Relaxed structures from a DFT study of an adlayer of CH3O on Ir(100)

They can include metastable forms and reference structures, such as a clean host or a free molecule. Learned potentials proposed many of the starting structures, and made any amorphous part.

A slab (C10H30Ir80O10), relaxed in rev-vdW-DF2 with the first 48 atoms held:
130
Lattice="10.9144 0 0 0 10.9144 0 0 0 25" pbc="T T F"
Ir 0 0 6
Ir 2.729 0 6
Ir 5.457 0 6
Ir 8.186 0 6
Ir 0 2.729 6
Ir 2.729 2.729 6
Ir 5.457 2.729 6
Ir 8.186 2.729 6
Ir 0 5.457 6
Ir 2.729 5.457 6
Ir 5.457 5.457 6
Ir 8.186 5.457 6
Ir 0 8.186 6
Ir 2.729 8.186 6
Ir 5.457 8.186 6
Ir 8.186 8.186 6
Ir 1.364 1.364 7.929
Ir 4.093 1.364 7.929
Ir 6.822 1.364 7.929
Ir 9.55 1.364 7.929
Ir 1.364 4.093 7.929
Ir 4.093 4.093 7.929
Ir 6.822 4.093 7.929
Ir 9.55 4.093 7.929
Ir 1.364 6.822 7.929
Ir 4.093 6.822 7.929
Ir 6.822 6.822 7.929
Ir 9.55 6.822 7.929
Ir 1.364 9.55 7.929
Ir 4.093 9.55 7.929
Ir 6.822 9.55 7.929
Ir 9.55 9.55 7.929
Ir 0 0 9.859
Ir 2.729 0 9.859
Ir 5.457 0 9.859
Ir 8.186 0 9.859
Ir 0 2.729 9.859
Ir 2.729 2.729 9.859
Ir 5.457 2.729 9.859
Ir 8.186 2.729 9.859
Ir 0 5.457 9.859
Ir 2.729 5.457 9.859
Ir 5.457 5.457 9.859
Ir 8.186 5.457 9.859
Ir 0 8.186 9.859
Ir 2.729 8.186 9.859
Ir 5.457 8.186 9.859
Ir 8.186 8.186 9.859
Ir 1.383 1.333 11.796
Ir 4.074 1.386 11.82
Ir 6.796 1.391 11.81
Ir 9.572 1.382 11.821
Ir 1.351 4.102 11.776
Ir 4.052 4.096 11.81
Ir 6.838 4.087 11.793
Ir 9.572 4.068 11.841
Ir 4.113 6.803 11.83
Ir 9.527 6.804 11.825
Ir 1.354 6.856 11.799
Ir 1.381 9.539 11.819
Ir 4.102 9.544 11.812
Ir 6.815 9.561 11.838
Ir 9.526 9.565 11.814
Ir 6.822 6.829 11.867
Ir 2.791 2.728 13.637
Ir 8.189 10.894 13.645
Ir 5.515 0.023 13.651
Ir 5.459 2.684 13.659
Ir 10.854 2.721 13.663
Ir 2.76 5.463 13.651
Ir 5.455 5.493 13.662
Ir 8.189 5.519 13.678
Ir 10.861 5.473 13.671
Ir 2.651 8.148 13.685
Ir 0.064 8.171 13.675
Ir 2.742 10.913 13.743
Ir 10.853 10.897 13.653
Ir 8.198 2.703 13.753
Ir 5.432 8.189 13.752
Ir 8.22 8.203 13.755
O 1.391 2.679 15.133
O 5.256 4.099 15.207
O 1.361 5.266 15.214
O 1.26 0.038 15.28
O 8.022 4.186 15.264
O 3.99 8.248 15.293
O 9.651 8.445 15.309
O 4.255 10.867 15.296
O 8.064 1.142 15.38
O 6.803 8.176 15.378
H 6.913 10.215 15.883
H 4.106 1.919 15.988
H 3.867 6.277 15.967
H 9.864 6.505 16.004
H 1.255 8.977 15.96
H 10.005 1.365 16.147
H 9.921 4.15 16.115
C 4.375 0.908 16.338
C 4.116 7.288 16.333
C 6.728 9.231 16.339
C 1.287 10.013 16.342
C 9.042 0.886 16.388
C 8.857 4.178 16.405
H 1.399 6.986 16.394
C 9.591 7.503 16.371
C 1.471 2.713 16.543
C 1.371 5.887 16.479
H 9.206 10.714 16.475
C 5.628 4.123 16.574
H 5.421 0.92 16.691
H 5.153 7.274 16.696
H 6.241 3.245 16.826
H 2.372 3.269 16.844
H 6.197 5.037 16.801
H 8.568 7.459 16.773
H 5.722 9.245 16.785
H 1.521 1.69 16.945
H 2.217 10.147 16.918
H 0.586 3.219 16.958
H 8.615 3.296 17.016
H 8.652 5.082 17.002
H 2.25 5.538 17.041
H 0.469 5.588 17.036
H 0.414 10.191 16.992
H 7.474 9.045 17.13
H 3.711 0.615 17.171
H 4.707 4.109 17.19
H 3.439 7.584 17.152
H 10.289 7.827 17.162
H 8.659 1.269 17.352

A slab (C10H30Ir80O10), relaxed in rev-vdW-DF2 with the first 48 atoms held:
130
Lattice="10.9144 0 0 0 10.9144 0 0 0 25" pbc="T T F"
Ir 0 0 6
Ir 2.729 0 6
Ir 5.457 0 6
Ir 8.186 0 6
Ir 0 2.729 6
Ir 2.729 2.729 6
Ir 5.457 2.729 6
Ir 8.186 2.729 6
Ir 0 5.457 6
Ir 2.729 5.457 6
Ir 5.457 5.457 6
Ir 8.186 5.457 6
Ir 0 8.186 6
Ir 2.729 8.186 6
Ir 5.457 8.186 6
Ir 8.186 8.186 6
Ir 1.364 1.364 7.929
Ir 4.093 1.364 7.929
Ir 6.822 1.364 7.929
Ir 9.55 1.364 7.929
Ir 1.364 4.093 7.929
Ir 4.093 4.093 7.929
Ir 6.822 4.093 7.929
Ir 9.55 4.093 7.929
Ir 1.364 6.822 7.929
Ir 4.093 6.822 7.929
Ir 6.822 6.822 7.929
Ir 9.55 6.822 7.929
Ir 1.364 9.55 7.929
Ir 4.093 9.55 7.929
Ir 6.822 9.55 7.929
Ir 9.55 9.55 7.929
Ir 0 0 9.859
Ir 2.729 0 9.859
Ir 5.457 0 9.859
Ir 8.186 0 9.859
Ir 0 2.729 9.859
Ir 2.729 2.729 9.859
Ir 5.457 2.729 9.859
Ir 8.186 2.729 9.859
Ir 0 5.457 9.859
Ir 2.729 5.457 9.859
Ir 5.457 5.457 9.859
Ir 8.186 5.457 9.859
Ir 0 8.186 9.859
Ir 2.729 8.186 9.859
Ir 5.457 8.186 9.859
Ir 8.186 8.186 9.859
Ir 1.356 1.316 11.823
Ir 4.071 1.381 11.818
Ir 6.816 1.373 11.82
Ir 9.564 1.385 11.825
Ir 1.358 4.092 11.767
Ir 4.059 4.081 11.804
Ir 6.823 4.09 11.764
Ir 9.586 4.089 11.808
Ir 4.12 6.806 11.831
Ir 9.522 6.804 11.832
Ir 1.355 6.855 11.789
Ir 6.813 9.537 11.848
Ir 4.1 9.55 11.817
Ir 9.54 9.552 11.815
Ir 6.822 6.815 11.853
Ir 1.369 9.551 11.857
Ir 2.789 2.728 13.631
Ir 2.762 5.448 13.614
Ir 5.462 5.474 13.643
Ir 5.533 0.024 13.685
Ir 8.109 0.031 13.674
Ir 5.471 2.691 13.662
Ir 8.174 2.695 13.668
Ir 10.833 2.743 13.661
Ir 8.184 5.48 13.667
Ir 10.862 5.465 13.668
Ir 0.08 8.153 13.679
Ir 2.668 8.177 13.674
Ir 10.861 10.912 13.739
Ir 5.42 8.197 13.785
Ir 8.203 8.175 13.758
Ir 2.781 10.905 13.75
O 1.381 2.691 15.122
O 5.171 4.147 15.21
O 7.985 4.105 15.246
O 1.422 5.281 15.194
O 1.34 0.073 15.32
O 3.973 7.72 15.278
O 9.676 8.274 15.278
O 9.393 10.846 15.303
O 4.255 10.866 15.334
O 6.849 8.164 15.399
H 9.674 1.891 15.929
H 1.59 9.019 15.947
H 4.093 1.946 15.951
H 9.964 6.354 16.007
H 6.51 10.124 16.07
H 9.823 4.17 16.229
H 1.475 7.091 16.218
C 9.353 0.915 16.324
C 1.292 10.006 16.341
C 4.315 0.943 16.353
C 8.739 4.153 16.439
C 1.604 6.01 16.388
C 9.646 7.349 16.351
C 7.004 9.19 16.384
C 1.455 2.801 16.527
H 8.072 9.404 16.525
C 5.547 4.298 16.567
C 4.078 8.161 16.625
H 8.319 0.995 16.703
H 6.158 5.204 16.702
H 8.621 7.28 16.747
H 4.328 9.226 16.693
H 0.265 9.924 16.728
H 5.331 0.948 16.786
H 2.376 3.334 16.808
H 2.622 5.818 16.761
H 0.59 3.365 16.909
H 6.115 3.422 16.916
H 1.456 1.796 16.979
H 8.459 5.06 16.999
H 10.022 0.613 17.15
H 3.587 0.689 17.142
H 8.493 3.276 17.059
H 0.871 5.668 17.14
H 4.856 7.551 17.111
H 10.324 7.714 17.142
H 3.122 7.985 17.14
H 4.626 4.394 17.175
H 1.976 10.305 17.154
H 6.57 8.832 17.332

A slab (C10H30Ir80O10), relaxed in rev-vdW-DF2 with the first 48 atoms held:
130
Lattice="10.9144 0 0 0 10.9144 0 0 0 25" pbc="T T F"
Ir 0 0 6
Ir 2.729 0 6
Ir 5.457 0 6
Ir 8.186 0 6
Ir 0 2.729 6
Ir 2.729 2.729 6
Ir 5.457 2.729 6
Ir 8.186 2.729 6
Ir 0 5.457 6
Ir 2.729 5.457 6
Ir 5.457 5.457 6
Ir 8.186 5.457 6
Ir 0 8.186 6
Ir 2.729 8.186 6
Ir 5.457 8.186 6
Ir 8.186 8.186 6
Ir 1.364 1.364 7.929
Ir 4.093 1.364 7.929
Ir 6.822 1.364 7.929
Ir 9.55 1.364 7.929
Ir 1.364 4.093 7.929
Ir 4.093 4.093 7.929
Ir 6.822 4.093 7.929
Ir 9.55 4.093 7.929
Ir 1.364 6.822 7.929
Ir 4.093 6.822 7.929
Ir 6.822 6.822 7.929
Ir 9.55 6.822 7.929
Ir 1.364 9.55 7.929
Ir 4.093 9.55 7.929
Ir 6.822 9.55 7.929
Ir 9.55 9.55 7.929
Ir 0 0 9.859
Ir 2.729 0 9.859
Ir 5.457 0 9.859
Ir 8.186 0 9.859
Ir 0 2.729 9.859
Ir 2.729 2.729 9.859
Ir 5.457 2.729 9.859
Ir 8.186 2.729 9.859
Ir 0 5.457 9.859
Ir 2.729 5.457 9.859
Ir 5.457 5.457 9.859
Ir 8.186 5.457 9.859
Ir 0 8.186 9.859
Ir 2.729 8.186 9.859
Ir 5.457 8.186 9.859
Ir 8.186 8.186 9.859
Ir 1.358 1.325 11.814
Ir 4.095 1.373 11.849
Ir 6.819 1.372 11.846
Ir 1.359 4.098 11.772
Ir 4.055 4.086 11.811
Ir 6.821 4.098 11.769
Ir 9.585 4.087 11.81
Ir 4.088 6.79 11.801
Ir 6.815 6.815 11.832
Ir 9.547 6.788 11.802
Ir 1.359 6.862 11.805
Ir 1.368 9.548 11.849
Ir 4.101 9.572 11.817
Ir 6.821 9.556 11.832
Ir 9.544 9.572 11.82
Ir 9.544 1.378 11.851
Ir 2.784 2.743 13.637
Ir 2.764 5.471 13.648
Ir 5.467 2.711 13.655
Ir 8.181 2.716 13.667
Ir 10.841 2.75 13.662
Ir 5.457 5.509 13.664
Ir 8.182 5.506 13.672
Ir 10.855 5.471 13.668
Ir 2.687 8.145 13.687
Ir 0.053 8.15 13.685
Ir 5.508 8.161 13.668
Ir 8.128 8.157 13.667
Ir 0.003 10.91 13.738
Ir 2.739 10.908 13.742
Ir 5.472 0.004 13.756
Ir 8.179 0.009 13.752
O 1.383 2.7 15.139
O 5.229 4.11 15.212
O 8.006 4.117 15.243
O 1.367 5.308 15.209
O 4.144 8.273 15.234
O 9.512 8.313 15.199
O 9.556 10.836 15.345
O 1.383 0.083 15.359
O 6.828 0.05 15.395
O 4.112 10.889 15.357
H 3.875 1.982 15.898
H 6.856 8.923 15.857
H 9.987 1.862 15.968
H 4.147 6.367 16.077
H 9.627 6.468 16.118
H 0.758 9.157 16.126
H 9.863 4.217 16.179
H 1.438 7.14 16.199
C 9.542 0.928 16.344
C 4.154 1.008 16.332
C 8.787 4.147 16.418
C 1.401 6.055 16.405
C 4.299 7.424 16.356
C 9.414 7.518 16.361
C 6.823 9.912 16.352
C 1.419 10 16.375
C 1.459 2.869 16.539
H 2.449 9.63 16.495
H 8.499 1.126 16.639
C 5.609 4.11 16.576
H 5.178 1.083 16.73
H 6.219 3.224 16.811
H 2.377 3.419 16.797
H 6.184 5.017 16.819
H 5.32 7.544 16.757
H 8.394 7.598 16.771
H 0.594 3.442 16.904
H 1.471 1.883 17.03
H 8.594 3.238 17.008
H 8.486 5.019 17.023
H 0.505 5.822 17.003
H 2.29 5.758 16.983
H 5.901 9.981 16.951
H 7.706 10.021 17.003
H 3.457 0.744 17.145
H 3.57 7.721 17.13
H 10.136 7.89 17.11
H 10.112 0.562 17.216
H 4.692 4.09 17.198
H 1.081 10.467 17.319

A slab (C12H36Ir80O12), relaxed in rev-vdW-DF2 with the first 48 atoms held:
140
Lattice="10.9144 0 0 0 10.9144 0 0 0 25" pbc="T T F"
Ir 0 0 6
Ir 2.729 0 6
Ir 5.457 0 6
Ir 8.186 0 6
Ir 0 2.729 6
Ir 2.729 2.729 6
Ir 5.457 2.729 6
Ir 8.186 2.729 6
Ir 0 5.457 6
Ir 2.729 5.457 6
Ir 5.457 5.457 6
Ir 8.186 5.457 6
Ir 0 8.186 6
Ir 2.729 8.186 6
Ir 5.457 8.186 6
Ir 8.186 8.186 6
Ir 1.364 1.364 7.929
Ir 4.093 1.364 7.929
Ir 6.822 1.364 7.929
Ir 9.55 1.364 7.929
Ir 1.364 4.093 7.929
Ir 4.093 4.093 7.929
Ir 6.822 4.093 7.929
Ir 9.55 4.093 7.929
Ir 1.364 6.822 7.929
Ir 4.093 6.822 7.929
Ir 6.822 6.822 7.929
Ir 9.55 6.822 7.929
Ir 1.364 9.55 7.929
Ir 4.093 9.55 7.929
Ir 6.822 9.55 7.929
Ir 9.55 9.55 7.929
Ir 0 0 9.859
Ir 2.729 0 9.859
Ir 5.457 0 9.859
Ir 8.186 0 9.859
Ir 0 2.729 9.859
Ir 2.729 2.729 9.859
Ir 5.457 2.729 9.859
Ir 8.186 2.729 9.859
Ir 0 5.457 9.859
Ir 2.729 5.457 9.859
Ir 5.457 5.457 9.859
Ir 8.186 5.457 9.859
Ir 0 8.186 9.859
Ir 2.729 8.186 9.859
Ir 5.457 8.186 9.859
Ir 8.186 8.186 9.859
Ir 4.093 1.328 11.81
Ir 9.55 1.34 11.778
Ir 1.387 1.382 11.811
Ir 6.799 1.383 11.811
Ir 1.363 4.079 11.831
Ir 4.094 4.115 11.799
Ir 6.823 4.081 11.829
Ir 9.55 4.125 11.81
Ir 1.343 6.799 11.817
Ir 4.093 6.835 11.818
Ir 6.844 6.801 11.816
Ir 4.092 9.539 11.831
Ir 9.55 9.531 11.839
Ir 1.363 9.553 11.795
Ir 6.823 9.553 11.794
Ir 9.551 6.842 11.862
Ir 2.694 0.001 13.722
Ir 5.489 0.003 13.722
Ir 8.264 0.037 13.664
Ir 10.833 0.034 13.662
Ir 0.04 2.692 13.663
Ir 2.662 2.716 13.672
Ir 5.528 2.72 13.672
Ir 8.146 2.697 13.664
Ir 0.044 5.444 13.722
Ir 2.736 5.443 13.708
Ir 5.452 5.445 13.708
Ir 8.147 5.448 13.718
Ir 0.04 8.221 13.739
Ir 2.815 8.182 13.661
Ir 5.369 8.182 13.66
Ir 8.146 8.223 13.738
O 4.098 2.658 15.183
O 9.55 2.842 15.23
O 9.55 5.349 15.235
O 1.511 8.143 15.237
O 6.673 8.2 15.235
O 4.091 0.074 15.331
O 4.093 5.247 15.301
O 9.548 8.166 15.319
O 1.25 10.776 15.268
O 6.925 10.801 15.273
O 1.361 5.54 15.371
O 6.824 5.59 15.358
H 4.042 8.98 15.838
H 1.205 1.8 16.008
H 6.969 1.836 15.985
H 2.031 3.696 16.05
H 4.12 7.194 15.993
H 5.984 3.916 16.237
H 7.759 3.96 16.238
H 8.663 9.8 16.246
C 6.838 0.801 16.344
H 9.523 1.062 16.299
H 0.319 4.04 16.347
C 1.318 4.482 16.317
C 6.854 4.566 16.341
C 9.545 9.159 16.338
H 10.434 9.79 16.257
C 4.104 9.973 16.311
C 1.307 0.759 16.354
C 4.089 6.162 16.372
C 9.54 2.153 16.455
C 4.087 2.716 16.596
C 9.555 5.779 16.58
C 1.508 8.197 16.643
C 6.678 8.175 16.64
H 5.855 0.708 16.818
H 10.479 6.322 16.798
H 8.708 6.439 16.777
H 2.263 0.639 16.873
H 5.028 10.032 16.898
H 3.293 2.073 16.992
H 5.041 2.352 16.992
H 10.43 2.431 17.039
H 8.657 2.457 17.038
H 3.929 3.74 16.96
H 3.177 6.014 16.965
H 4.962 5.971 17.012
H 7.368 7.406 17.011
H 0.788 7.473 17.048
H 2.501 7.933 17.022
H 5.676 7.93 17.009
H 1.256 9.2 17.014
H 3.256 10.1 16.997
H 0.502 0.508 17.064
H 7.608 0.546 17.091
H 6.97 9.15 17.058
H 9.49 4.899 17.245
H 1.563 4.892 17.317
H 6.846 5.042 17.341
H 9.537 8.648 17.32

A slab (C12H36Ir80O12), relaxed in rev-vdW-DF2 with the first 48 atoms held:
140
Lattice="10.9144 0 0 0 10.9144 0 0 0 25" pbc="T T F"
Ir 0 0 6
Ir 2.729 0 6
Ir 5.457 0 6
Ir 8.186 0 6
Ir 0 2.729 6
Ir 2.729 2.729 6
Ir 5.457 2.729 6
Ir 8.186 2.729 6
Ir 0 5.457 6
Ir 2.729 5.457 6
Ir 5.457 5.457 6
Ir 8.186 5.457 6
Ir 0 8.186 6
Ir 2.729 8.186 6
Ir 5.457 8.186 6
Ir 8.186 8.186 6
Ir 1.364 1.364 7.929
Ir 4.093 1.364 7.929
Ir 6.822 1.364 7.929
Ir 9.55 1.364 7.929
Ir 1.364 4.093 7.929
Ir 4.093 4.093 7.929
Ir 6.822 4.093 7.929
Ir 9.55 4.093 7.929
Ir 1.364 6.822 7.929
Ir 4.093 6.822 7.929
Ir 6.822 6.822 7.929
Ir 9.55 6.822 7.929
Ir 1.364 9.55 7.929
Ir 4.093 9.55 7.929
Ir 6.822 9.55 7.929
Ir 9.55 9.55 7.929
Ir 0 0 9.859
Ir 2.729 0 9.859
Ir 5.457 0 9.859
Ir 8.186 0 9.859
Ir 0 2.729 9.859
Ir 2.729 2.729 9.859
Ir 5.457 2.729 9.859
Ir 8.186 2.729 9.859
Ir 0 5.457 9.859
Ir 2.729 5.457 9.859
Ir 5.457 5.457 9.859
Ir 8.186 5.457 9.859
Ir 0 8.186 9.859
Ir 2.729 8.186 9.859
Ir 5.457 8.186 9.859
Ir 8.186 8.186 9.859
Ir 4.111 1.341 11.798
Ir 1.359 1.363 11.797
Ir 6.824 1.366 11.835
Ir 9.524 1.384 11.83
Ir 1.362 4.091 11.835
Ir 4.075 4.116 11.797
Ir 6.827 4.094 11.798
Ir 9.576 4.073 11.83
Ir 1.37 6.82 11.797
Ir 4.119 6.842 11.83
Ir 6.819 6.823 11.835
Ir 9.532 6.799 11.797
Ir 1.367 9.548 11.835
Ir 4.067 9.53 11.83
Ir 6.816 9.552 11.797
Ir 9.568 9.573 11.797
Ir 2.723 0.043 13.72
Ir 5.447 0.117 13.671
Ir 0.02 2.705 13.726
Ir 5.427 2.673 13.66
Ir 2.759 2.784 13.66
Ir 8.167 2.752 13.726
Ir 2.739 5.34 13.67
Ir 5.464 5.414 13.72
Ir 0.006 5.501 13.72
Ir 8.197 5.574 13.671
Ir 8.216 8.13 13.66
Ir 2.709 8.162 13.726
Ir 5.477 8.209 13.726
Ir 10.885 8.241 13.66
Ir 10.904 10.797 13.67
Ir 8.18 10.871 13.72
O 10.905 1.234 15.205
O 8.195 4.224 15.206
O 2.737 6.691 15.206
O 5.45 9.681 15.206
O 8.265 1.371 15.319
O 2.571 1.46 15.286
O 5.615 3.997 15.286
O 10.836 4.087 15.32
O 5.377 6.828 15.319
O 0.158 6.918 15.286
O 2.808 9.544 15.32
O 8.028 9.454 15.286
H 4.482 1.449 16.104
H 6.491 2.084 16.149
H 1.696 3.374 16.15
H 3.704 4.007 16.102
H 9.161 6.907 16.103
H 7.151 7.54 16.149
H 1.034 8.832 16.149
H 9.939 9.464 16.104
C 7.276 1.341 16.337
C 0.911 4.117 16.337
C 6.365 6.798 16.337
C 1.819 9.573 16.337
H 6.82 0.352 16.371
C 3.424 1.369 16.405
C 4.761 4.087 16.405
H 1.366 5.106 16.373
H 6.819 5.809 16.375
C 10.219 6.826 16.405
C 8.881 9.544 16.406
H 1.365 10.563 16.374
C 10.801 1.312 16.607
C 8.297 4.147 16.608
C 2.84 6.769 16.608
C 5.346 9.603 16.608
H 3.256 0.412 16.912
H 10.016 2.022 16.891
H 9.083 3.438 16.894
H 4.928 5.043 16.913
H 10.386 5.869 16.912
H 3.623 7.481 16.892
H 4.562 8.892 16.892
H 8.713 10.501 16.913
H 10.532 0.332 17.016
H 8.565 5.127 17.017
H 3.113 5.79 17.018
H 5.074 10.582 17.018
H 0.843 1.624 17.055
H 3.167 2.175 17.113
H 5.017 3.28 17.112
H 7.341 3.833 17.054
H 1.884 7.079 17.056
H 10.476 7.632 17.113
H 8.624 8.738 17.113
H 6.302 9.293 17.056
H 7.76 1.552 17.31
H 0.426 3.905 17.31
H 5.88 7.012 17.31
H 2.303 9.361 17.31

A slab (C12H36Ir80O12), relaxed in rev-vdW-DF2 with the first 48 atoms held:
140
Lattice="10.9144 0 0 0 10.9144 0 0 0 25" pbc="T T F"
Ir 0 0 6
Ir 2.729 0 6
Ir 5.457 0 6
Ir 8.186 0 6
Ir 0 2.729 6
Ir 2.729 2.729 6
Ir 5.457 2.729 6
Ir 8.186 2.729 6
Ir 0 5.457 6
Ir 2.729 5.457 6
Ir 5.457 5.457 6
Ir 8.186 5.457 6
Ir 0 8.186 6
Ir 2.729 8.186 6
Ir 5.457 8.186 6
Ir 8.186 8.186 6
Ir 1.364 1.364 7.929
Ir 4.093 1.364 7.929
Ir 6.822 1.364 7.929
Ir 9.55 1.364 7.929
Ir 1.364 4.093 7.929
Ir 4.093 4.093 7.929
Ir 6.822 4.093 7.929
Ir 9.55 4.093 7.929
Ir 1.364 6.822 7.929
Ir 4.093 6.822 7.929
Ir 6.822 6.822 7.929
Ir 9.55 6.822 7.929
Ir 1.364 9.55 7.929
Ir 4.093 9.55 7.929
Ir 6.822 9.55 7.929
Ir 9.55 9.55 7.929
Ir 0 0 9.859
Ir 2.729 0 9.859
Ir 5.457 0 9.859
Ir 8.186 0 9.859
Ir 0 2.729 9.859
Ir 2.729 2.729 9.859
Ir 5.457 2.729 9.859
Ir 8.186 2.729 9.859
Ir 0 5.457 9.859
Ir 2.729 5.457 9.859
Ir 5.457 5.457 9.859
Ir 8.186 5.457 9.859
Ir 0 8.186 9.859
Ir 2.729 8.186 9.859
Ir 5.457 8.186 9.859
Ir 8.186 8.186 9.859
Ir 4.114 1.334 11.807
Ir 1.365 1.374 11.785
Ir 9.534 1.397 11.815
Ir 1.364 4.094 11.835
Ir 4.078 4.111 11.8
Ir 6.823 4.091 11.802
Ir 9.572 4.075 11.834
Ir 1.372 6.812 11.784
Ir 4.121 6.848 11.843
Ir 6.828 6.827 11.843
Ir 9.535 6.789 11.788
Ir 4.068 9.532 11.825
Ir 6.82 9.545 11.803
Ir 1.373 9.554 11.819
Ir 9.562 9.575 11.795
Ir 6.843 1.349 11.86
Ir 10.905 8.238 13.61
Ir 10.911 10.815 13.627
Ir 2.723 0.049 13.722
Ir 5.434 0.069 13.688
Ir 0.017 2.719 13.721
Ir 5.425 2.651 13.667
Ir 8.171 2.743 13.722
Ir 2.757 2.785 13.663
Ir 2.74 5.339 13.673
Ir 5.461 5.411 13.713
Ir 0.006 5.517 13.724
Ir 8.199 5.576 13.675
Ir 8.193 8.149 13.659
Ir 2.709 8.168 13.723
Ir 5.468 8.242 13.748
Ir 8.165 10.828 13.75
O 10.897 1.233 15.171
O 8.177 4.225 15.21
O 2.745 6.695 15.198
O 8.215 1.365 15.313
O 2.561 1.47 15.288
O 5.619 3.985 15.278
O 10.824 4.113 15.312
O 5.367 6.814 15.304
O 0.176 6.986 15.27
O 8.737 9.434 15.319
O 2.594 9.555 15.313
O 5.711 9.67 15.338
H 0.556 9.55 15.783
H 6.416 0.743 16.129
H 4.475 1.502 16.097
H 3.722 4.02 16.125
H 9.175 6.948 16.074
H 7.133 7.542 16.102
H 1.674 3.435 16.19
C 7.215 1.464 16.319
H 6.772 2.462 16.314
H 6.88 5.796 16.266
C 6.384 6.766 16.29
C 1.549 9.616 16.267
C 3.422 1.394 16.403
C 0.856 4.146 16.367
C 4.785 4.077 16.411
H 1.276 5.149 16.45
C 10.229 7.061 16.381
C 10.75 1.254 16.568
C 8.42 4.197 16.601
C 2.878 6.77 16.598
H 4.039 9.431 16.567
C 5.114 9.605 16.628
C 8.314 9.544 16.667
H 7.315 9.959 16.763
H 1.622 10.566 16.806
H 10.502 0.245 16.917
H 3.289 0.428 16.902
H 9.934 1.923 16.862
H 9.042 3.336 16.862
H 4.982 5.023 16.927
H 8.944 5.104 16.913
H 3.591 7.556 16.873
H 10.365 8.04 16.863
H 3.244 5.816 16.991
H 1.659 8.8 16.992
H 0.77 1.576 17.054
H 3.145 2.188 17.116
H 5.035 3.258 17.105
H 10.503 6.276 17.106
H 1.902 6.976 17.067
H 7.471 4.125 17.162
H 8.332 8.561 17.161
H 5.598 8.813 17.213
H 9.019 10.197 17.205
H 5.294 10.555 17.159
H 7.682 1.268 17.302
H 0.339 3.889 17.311
H 5.926 6.912 17.288

A slab (C12H36Ir80O12), relaxed in rev-vdW-DF2 with the first 48 atoms held:
140
Lattice="10.9144 0 0 0 10.9144 0 0 0 25" pbc="T T F"
Ir 0 0 6
Ir 2.729 0 6
Ir 5.457 0 6
Ir 8.186 0 6
Ir 0 2.729 6
Ir 2.729 2.729 6
Ir 5.457 2.729 6
Ir 8.186 2.729 6
Ir 0 5.457 6
Ir 2.729 5.457 6
Ir 5.457 5.457 6
Ir 8.186 5.457 6
Ir 0 8.186 6
Ir 2.729 8.186 6
Ir 5.457 8.186 6
Ir 8.186 8.186 6
Ir 1.364 1.364 7.929
Ir 4.093 1.364 7.929
Ir 6.822 1.364 7.929
Ir 9.55 1.364 7.929
Ir 1.364 4.093 7.929
Ir 4.093 4.093 7.929
Ir 6.822 4.093 7.929
Ir 9.55 4.093 7.929
Ir 1.364 6.822 7.929
Ir 4.093 6.822 7.929
Ir 6.822 6.822 7.929
Ir 9.55 6.822 7.929
Ir 1.364 9.55 7.929
Ir 4.093 9.55 7.929
Ir 6.822 9.55 7.929
Ir 9.55 9.55 7.929
Ir 0 0 9.859
Ir 2.729 0 9.859
Ir 5.457 0 9.859
Ir 8.186 0 9.859
Ir 0 2.729 9.859
Ir 2.729 2.729 9.859
Ir 5.457 2.729 9.859
Ir 8.186 2.729 9.859
Ir 0 5.457 9.859
Ir 2.729 5.457 9.859
Ir 5.457 5.457 9.859
Ir 8.186 5.457 9.859
Ir 0 8.186 9.859
Ir 2.729 8.186 9.859
Ir 5.457 8.186 9.859
Ir 8.186 8.186 9.859
Ir 1.364 1.346 11.833
Ir 6.821 1.346 11.833
Ir 4.092 1.394 11.801
Ir 9.549 1.394 11.801
Ir 1.365 4.062 11.801
Ir 4.093 4.109 11.833
Ir 6.823 4.062 11.801
Ir 9.551 4.109 11.833
Ir 4.094 6.803 11.833
Ir 9.55 6.803 11.834
Ir 1.365 6.851 11.8
Ir 6.822 6.851 11.801
Ir 4.092 9.519 11.801
Ir 9.549 9.519 11.801
Ir 1.363 9.567 11.833
Ir 6.821 9.566 11.834
Ir 0 2.728 13.718
Ir 2.728 2.727 13.717
Ir 5.457 2.727 13.717
Ir 8.185 2.727 13.716
Ir 2.786 5.456 13.672
Ir 5.394 5.456 13.667
Ir 8.243 5.456 13.672
Ir 10.851 5.456 13.667
Ir -0.001 8.185 13.717
Ir 2.729 8.185 13.716
Ir 5.457 8.184 13.717
Ir 8.186 8.185 13.717
Ir 0.063 10.913 13.667
Ir 2.671 10.913 13.672
Ir 5.521 10.913 13.667
Ir 8.129 10.913 13.672
O 4.105 -0.001 15.173
O 1.352 5.454 15.172
O 6.809 5.457 15.173
O 9.563 10.911 15.173
O 4.093 2.594 15.334
O 9.55 2.591 15.333
O 1.364 2.859 15.336
O 6.822 2.861 15.333
O 1.364 8.049 15.332
O 6.822 8.051 15.334
O 4.093 8.319 15.334
O 9.55 8.315 15.335
H 1.598 0.886 15.937
H 7.095 0.898 15.949
H 3.849 4.566 15.932
H 9.263 4.551 15.948
H 9.32 6.341 15.934
H 1.647 10.01 15.947
H 7.067 10.022 15.934
H 3.817 6.356 15.952
C 1.327 1.871 16.344
C 6.785 1.876 16.344
C 4.128 3.583 16.341
C 9.586 3.577 16.343
C 4.13 7.334 16.345
C 9.587 7.326 16.343
C 1.328 9.035 16.342
C 6.786 9.04 16.342
C 9.544 0.001 16.584
C 6.827 5.449 16.584
C 1.371 5.462 16.584
C 4.087 10.908 16.584
H 5.766 1.794 16.735
H 10.607 3.669 16.724
H 5.149 7.25 16.733
H 0.308 9.124 16.727
H 0.318 1.817 16.763
H 5.139 3.643 16.755
H 10.595 7.275 16.765
H 5.775 9.101 16.755
H 10.571 0.01 16.965
H 3.585 0.892 16.966
H 9.035 0.897 16.962
H 7.332 4.549 16.959
H 1.874 4.565 16.967
H 5.801 5.447 16.965
H 0.344 5.466 16.965
H 7.332 6.344 16.968
H 1.876 6.36 16.959
H 3.58 10.011 16.96
H 9.045 10.016 16.966
H 5.114 10.904 16.965
H 2.021 2.151 17.154
H 7.447 2.179 17.172
H 3.44 3.301 17.155
H 8.934 3.269 17.177
H 3.47 7.639 17.174
H 8.89 7.603 17.151
H 1.984 8.729 17.174
H 7.473 8.757 17.156
